When the surface reaction SiI$_3$N(C(CH$_3$)(NCH$_3$))(CH$_3$)(ads) → SiI$_2$N(C(CH$_3$)(NCH$_3$))(CH$_3$)(ads) + I(ads) on RhSi(011) (MnP structure, Si termination, b < a < c) is calculated with harmonic transition-state theory on rev-vdW-DF2 (remark: this method missed its lab check on barriers), the log₁₀(k_−1/s⁻¹), reverse step, per site with θ = 1 for each reacting adsorbate, T = 300 °C is -5.8 and the reactive sticking coefficient at 300 °C (log10) is 0.0.

We ran optB88-vdW//rev-vdW-DF2 on SiH$_4$* dissociation to SiH$_3$* + H* on Cl/Mo(110) with 8.9 Cl atoms/nm² (simulation cell of 1.12 nm² in the surface plane) (remark: the same calculation in rev-vdW-DF2 missed its lab check on clean surfaces' barriers; an adsorbed state may be short-lived; it may split as it lands; the layer rearranges into a higher form than its reference, and a lower one may exist; the barrier may be far too high, as the top wasn't joined to the reactant; getting through the layer probably has a higher barrier; no saddle, as the path falls straight to the products) and found that its barrier along the proposed path, relative to the adsorbed reactant is 0.69 eV.

We ran r²SCAN on an In atom (bonded to 5 O; 3.99 Å from the defect) at interstitial H (charge +1; as a hydroxyl; nearest metals Zn at 2.5 Å, In at 2.6 Å, In at 2.7 Å, In at 2.9 Å and In at 3.2 Å) in amorphous In-Ga-Zn oxide (In:Ga:Zn = 2:1:1) (remark: such values missed their lab check, which had only other elements; a learned potential made the glass) and found that its C_Q(¹¹⁵In) is -194 MHz and its quadrupole asymmetry parameter η is 0.56.

We ran ωB97X-D3(BJ) on gaseous SiMe3(O2CH)⁺ (doublet, cation of: (formato)trimethylsilane) and found that its zero-point vibrational energy is 3.658 eV.

We ran binary-encounter-Bethe (BEB) theory on Hartree-Fock orbitals with an ωB97M-V threshold on gaseous GaCl(NMe3) (name: chloro(trimethylamine)gallium) (remark: not checked against measurements) and found that its total EI cross section (70 eV) is 16.8 Å², its total EI cross section (100 eV) is 16.3 Å², its total EI cross section (200 eV) is 13.0 Å², its total EI cross section (500 eV) is 7.74 Å² and its total EI cross section (1000 eV) is 4.76 Å².

When the band of the umbrella of CH3 bonded to C (mixed with the wag of CH2 bonded to C and N; 5 modes per cell) at the reacting site after the step Hf(NEtMe)4 → Hf(NEtMe)3* + NEtMe* on bare p(2x2) Si(100) slab with buckled Si–Si dimers (lateral cell size 1.2 nm²) is calculated with r2SCAN+rVV10 (remark: the product may have lower forms), the minimum harmonic wavenumber among the band's modes is 1360 cm^-1, the upper end of the band's harmonic frequency range is 1393 cm^-1, the ω$_{harm}$ for an E-field along the surface normal is 1388 cm^-1 and the harmonic frequency ω as probed by a surface-parallel IR field is 1372 cm^-1.

We ran RPBE//r2SCAN+rVV10 on the reaction O-H* + MgCp2 → O-Mg(C5H5)* + CpH (first ligand exchange) on α-cristobalite SiO$_2$(101) with single silanols (one OH per surface Si) at 4.9 per nm² (1.63 nm² slab cell) (remark: not checked against measurements) and found that its E$_{ads}$ of the unreacted molecule (negative = bound) is 0.27 eV, its reaction energy from separated reactants to separated products is -0.13 eV, its reaction energy at the most stable site found, from separated reactants to separated products is -0.58 eV, its pre-desorption reaction energy, from separated reactants to adsorbed products is -0.07 eV and its product desorption energy is -0.06 eV.

When N on O's site in amorphous InGaZnO4 of low density (4.75 g/cm³) (at an O site originally bonded to Ga at 1.83 Å, In at 2.10 Å, In at 2.21 Å, Fermi level at the conduction band minimum, against ½N2 and ½O2) is calculated with HSE06 (remark: a learned potential made the glass; not checked against measurements, and a related check on crystals missed; one site in one model), the defect formation energy, q = +1 is 6.30 eV and the defect formation energy, q = -1 is 4.05 eV.

When pseudomorphic W on Ag(100) is calculated with RPBE (remark: the same calculation in r2SCAN+rVV10 missed its lab check on wetting), the energy per atom to add ML 1, referenced to strain-free bulk metal (negative if wetting) is 2.94 eV, the per-atom energy of added monolayer 2 with the unstrained bulk metal as zero is -0.20 eV, the Δγ = (E$_{ML}$/sub − E$_{sub}$ − N E$_{bulk}$)/A is 5.31 J m-2, the binding energy per atom of the first monolayer relative to free atoms (positive = bound) is 4.72 eV and the energy per atom to bury the first monolayer beneath the top substrate layer is -0.97 eV.

When HCl on clean Ru(0001) (coverage 0.99 × 10¹⁴ cm⁻², molecular state) is calculated with vdW-DF2 (remark: the same calculation in r2SCAN+rVV10 missed its lab check; at best metastable, as a reacted form is lower in r2SCAN+rVV10), the adsorption energy E$_{ads}$ (negative = exothermic) is -0.20 eV.

We ran HSE06 on Nb_B in free-standing monolayer h-BN (remark: depends on the cell's size; a lower bound, as the guest's own compounds aren't counted; not checked against measurements) and found that its ΔE$_f$, neutral charge state, B-rich, Nb supplied by bcc Nb is 5.95 eV and its ΔE$_f$, neutral charge state, N-rich, Nb supplied by bcc Nb is 3.28 eV.

When a single gas-phase pair of neutral Ca and Bi atoms (lowest state found, E(AB) − E(A) − E(B)) is calculated with scalar-relativistic PBE0 (remark: not checked against measurements), the potential energy of interaction with the atoms 0.3 Å apart is 9452.9 eV, the potential energy of interaction with the atoms 0.35 Å apart is 6364.6 eV, the potential energy of interaction with the atoms 0.4 Å apart is 4393.8 eV, the potential energy of interaction with the atoms 0.45 Å apart is 3120.1 eV, the potential energy of interaction with the atoms 0.5 Å apart is 2284.1 eV and the potential energy of interaction with the atoms 0.6 Å apart is 1301.4 eV.

When an In atom (neighbours O at 2.05, 2.11, 2.14, 2.15 and 2.38 Å; nearest metal In at 3.25 Å; 5.52 Å from the defect) at an O vacancy (charge +1; the missing O was bonded to 4 In; nearest metals In at 2.2 Å, In at 2.2 Å, In at 2.3 Å, In at 2.3 Å and Ga at 3.8 Å) in non-crystalline In–Ga–Zn oxide with [In]:[Ga]:[Zn] = 3:1:1 is calculated with LAK on r2SCAN geometries (remark: a learned potential made the glass; it may ionize in a larger cell; this form is never the stable one in HSE06), the s-projected atomic spin population (PAW sphere) is 0.002 electrons, the on-site p spin magnetisation within the PAW radius is 0.002 electrons and the l = 2 spin population in the atom's PAW augmentation sphere is 0.000 electrons.

When TiCl$_4$ in the solid state (molecular solid, space group: P21/c, formula units per primitive cell: 4) is calculated with r2SCAN-D4//rev-vdW-DF2 (remark: the same calculation in rev-vdW-DF2 missed its lab check on differences between like compounds), the static-lattice sublimation energy is 47.1 kJ mol⁻¹, the latent heat of sublimation at 298 K is 42.1 kJ mol⁻¹ and the ΔE$_{disp}$ (D4 part of the static sublimation energy) is 29.9 kJ mol⁻¹.

When a single gas-phase pair of neutral H and Ru atoms (lowest state found, E(AB) − E(A) − E(B)) is calculated with scalar-relativistic Hartree-Fock (remark: not checked against measurements), the potential energy of interaction with the atoms 1.2 Å apart is 1.287 eV and the potential energy of interaction with the atoms 1.3 Å apart is 0.100 eV.

We ran B2GP-PLYP-D3(BJ)//ωB97X-D3(BJ) on the gas-phase dissociation RhCp(C2H4)(CO) → RhCp(C2H4) + CO (remark: not checked against measurements) and found that its D_0 is 2.34 eV.

When gaseous SiCl(OH)3 (name: chlorotrihydroxysilane) is calculated with binary-encounter-Bethe (BEB) theory on Hartree-Fock orbitals with an ωB97M-V threshold (remark: not checked against measurements), the total EI cross section (100 eV) is 10.2 Å², the total EI cross section (200 eV) is 8.56 Å², the total EI cross section (500 eV) is 5.22 Å² and the total EI cross section (1000 eV) is 3.21 Å².

When subsurface interstitial C under the Rh(111) surface (1.8 C atoms/nm², most stable site 2.15 to 4.3 Å deep) is calculated with r2SCAN+rVV10 on rescaled rev-vdW-DF2 geometries (remark: the same calculation in rev-vdW-DF2 missed its lab check on pure metals; the slab may have a lower magnetic state), the absorption energy E$_{abs}$ (C from gaseous CH$_4$ minus 2 H$_2$, negative values exothermic) is 2.29 eV and the relative energy vs. surface C is 0.81 eV.

We ran PBEsol + Landauer transport on the hcp Ru(0001) / Lu-terminated C15 Al2Lu(111) junction (listed from the bottom up, matched at 4:1 surface cells, strained by up to 0.4%, close-packed rows parallel) (remark: the same calculation in r2SCAN missed its lab check on sharp joins of pure metals; an idealized interface) and found that its Sharvin-corrected specific resistance is 2.56 fΩ m², its average probability that an electron coming from the lower Ru is reflected is 84.0 %, its mean backscattering probability for electrons from the upper Al$_2$Lu is 50.6 % and its areal Landauer conductance is 0.2634 ×10¹⁵ S/m².

We ran ωB97X-D3(BJ) on the reactant complex of the gas-phase reaction Zr(N(CH3)2)4 + Si(OH)(NH2)3 → Zr(OSi(NH2)3)(N(CH3)2)3 + HN(CH3)2 (singlet; second reactant: a molecular model of a silanol on nitride; surface modeled: silicon nitride) and found that its length of the Zr–N bond that is cleaved in the reaction is 2.09 Å, its Zr-N Mayer bond order (bond broken by the reaction) is 0.78, its length of the H–O bond that is cleaved in the reaction is 0.99 Å, its H-O Mayer bond order (bond broken by the reaction) is 0.88, its Zr–O separation for the bond created by the reaction is 3.85 Å and its Mayer bond order of the Zr–O bond formed in the reaction is 0.00.

We ran LAK on r2SCAN geometries on an O atom (bonded to 3 In and 1 Ga; 3.28 Å from the defect) at an O vacancy holding one H (charge +1; as H on metal; the missing O was bonded to 1 In, 1 Ga and 2 Zn; nearest metals Zn at 2.0 Å, Zn at 2.0 Å, Ga at 2.2 Å, In at 2.9 Å and Zn at 3.1 Å) in non-crystalline In–Ga–Zn oxide with [In]:[Ga]:[Zn] = 2:1:2 (remark: such values missed their lab check; a learned potential made the glass; includes a lasting rearrangement of the glass) and found that its ¹⁷O quadrupolar coupling constant C_Q is 2.94 MHz.

When the dissociation of adsorbed Ti(C$_2$H$_4$)F$_3$ into adsorbed TiF$_3$ and C$_2$H$_4$ on the Al-terminated Al$_3$Ti(110) surface is calculated with rev-vdW-DF2 (remark: this method missed its lab check), the intrinsic activation energy of the surface step, from the adsorbed reactant is 0.82 eV.

When the gas-phase dissociative ionization e⁻ + InH2(NMe3) → InH(NMe3)⁺ + H + 2 e⁻ is calculated with ωB97M-V//ωB97X-D3(BJ) (remark: not checked against measurements), the thermochemical threshold E$_{th}$(0 K) is 8.40 eV.

When one strontium atom on free-standing graphene with a six-atom hole (one ring) whose 6 rim atoms are replaced by nitrogen (at its final position after adsorption) is calculated with r2SCAN+rVV10 (remark: the spin state depends on the k-mesh), the atomic moment of strontium by Hirshfeld analysis is 0.00 μ_B and the total spin moment of the cell is 0.01 μ_B.

We ran HSE06 on r2SCAN+rVV10 geometries on a vacuum-separated ZrO$_2$ (001) slab containing 6 cation layers and constructed from the monoclinic structure (space group P21/c) (1 NH$_3$(ads) per side per cell, cell area 27 Å²) (remark: this method missed its lab check; sensitive to the arrangement of H; the k-mesh can miss a band edge) and found that its ionization energy (IE) from the bulk VBM to the mean vacuum level of the two faces is 7.22 eV.

We ran HSE06 on r2SCAN geometries on Si substituting for As at the Ga core of a 90° Shockley partial in cubic gallium arsenide (F-43m) (Burgers vector 1/6⟨112⟩, line along ⟨110⟩, glide plane (111), core structure: glide set, with the double-period reconstruction, one defect per 16.0 Å of line) (remark: the same calculation in r2SCAN missed its lab check in Si; includes the potential of a charged line, which depends on the cell) and found that its binding energy to the dislocation (positive = attractive) at a Fermi level 0.45 eV above the VBM is 0.60 eV and its binding energy to the dislocation (positive = attractive) at a Fermi level 1.19 eV above the VBM is 0.02 eV.

When $\mathrm{Cr_{Hf}}$ in monoclinic hafnium oxide (P2$_1$/c) (charge 0, spin 1, about C1 symmetry, nucleus: Cr with 6 O at 1.80 to 2.28 Å, part of the defect and with the most spin) is calculated with DD-PBE0 on HSE06 geometries (remark: transition-metal guests' couplings missed their lab check; the orbital term is left out, and may be large), the A$_{iso}$(⁵³Cr) is 29.4 MHz and the chromium-53 anisotropic hyperfine coupling T (A∥ = a$_{iso}$ + 2T) is -12.5 MHz.

When the reaction SiH2Br* → SiHBr* + H* on Si/Ti-terminated C54-TiSi2(131) (axes a < b < c) is calculated with RPBE//rev-vdW-DF2 (remark: not checked against measurements), the reaction energy for separately adsorbed reactants and products is -0.24 eV.

When gaseous TeH(SH) (name: hydrido(sulfanyl)tellurium) is calculated with PBE0-D3(BJ)//ωB97X-D3(BJ) (remark: not checked against measurements), the first vertical ionization energy is 8.86 eV, the adiabatic ionization energy is 8.34 eV, the vertical electron affinity EA_v is 0.16 eV, the adiabatic electron affinity (AEA) is 1.11 eV and the anion VDE is 2.00 eV.

We ran CCSD(T)//ωB97X-D3(BJ) on the reaction TaCl$_3$Br(g) + e⁻ → TaCl$_3$(g) + Br⁻(g) (remark: not checked against measurements; a ground state's spin is unsure) and found that its thermochemical threshold E$_{th}$(0 K) is 0.34 eV.

We ran r2SCAN+rVV10//rev-vdW-DF2 on the reaction SiClI3* → SiI3* + Cl* on Si-terminated TaSi2(10-12) (remark: not checked against measurements) and found that its reaction energy for separately adsorbed reactants and products is -1.43 eV.

We ran r2SCAN+rVV10 on the reaction Si-O + NH3 → Si-NH2 + H-O of one molecule with one Si-O bond in amorphous SiOCN with 11% H (modelled as Si40O40N18C10H14) (at one 1.64 Å bond picked as typical, with the attacked Si bonded to 4 O, and the leaving O to 2 Si at an angle of 114° to the bond, in the product) (remark: the glass is a bond-switching model) and found that its partial charge of the attacked silicon from Bader analysis is 3.22 e, its Bader charge q(O) of the leaving atom is -1.51 e, its partial charge (Bader) on the molecule's N is -1.62 e and its Bader charge on the transferred H atom is 0.65 e.